DFT results

According to r²SCAN+U, cobalt(II) arsenate (Co3(AsO4)2) (R-3m, no. 166) has a V_avg (vs. Li, lower cutoff 1.5 V) of 2.65 V, a specific capacity for lithium down to 1.5 V of 354 mAh/g, a ΔV/V0 after Li uptake to a lower cutoff of 1.5 V of 41 % and a capacity fraction attributable to Co if fully reduced of 100 %.
According to r²SCAN+U, cobalt pyroarsenate (Co2As2O7) (C2, no. 5) has a V_avg (vs. Li, lower cutoff 1.5 V) of 2.75 V, a specific capacity for lithium down to 1.5 V of 371 mAh/g, a ΔV/V0 after Li uptake to a lower cutoff of 1.5 V of 32 % and a capacity fraction attributable to Co if fully reduced of 76 %.
According to r²SCAN+rVV10, CaBiSiO4Cl (P2/c, no. 13) has a V_avg (vs. Li, lower cutoff 1.5 V) of 2.26 V, a specific capacity for lithium down to 1.5 V of 214 mAh/g, a ΔV/V0 after Li uptake to a lower cutoff of 1.5 V of 25 % and a capacity fraction attributable to Bi if fully reduced of 100 %.
According to r²SCAN+U, CaCoTeO5 (C2/c, no. 15) has a V_avg (vs. Li, lower cutoff 1.5 V) of 1.95 V, a specific capacity for lithium down to 1.5 V of 874 mAh/g and a ΔV/V0 after Li uptake to a lower cutoff of 1.5 V of 95 %.